PBEsol ΔSCF on r2SCAN+rVV10 geometries predicts that a Si atom (in a molecule with no bond to the surface; bonded to 2 H and 2 N) of intact adsorbed SiH2(NHtBu)2 on hydroxylated α-Al2O3 (0001) facet with bridge-bonded OH at a surface concentration of 15.3/nm² (θ = 0.73 nm⁻²) (remark: not checked against measurements) has a core-level Si 2p3/2 binding-energy shift (relative to Si bonded to 2 H and 2 N in gaseous SiH2(NHtBu)2) of -0.76 eV. HSE06 ΔSCF on r2SCAN+rVV10 geometries predicts that a Si atom (bonded to 4 C) of intact adsorbed SiMe4 on clean (001) face of HfO2 in the monoclinic phase (θ = 0.95 nm⁻²) (remark: not checked against measurements; the surface is metastable, as it has a lower form) has a core-level Si 2p3/2 binding-energy shift (relative to Si bonded to 4 C in gaseous SiMe4) of 0.04 eV.